According to r²SCAN, WS2, doped with 10^20.3 cm⁻³ Nb, grown at 1100 °C with anion share 0.87 has a log10 of the holes per cm³ of 20.30 and a supersaturation of -0.414 eV.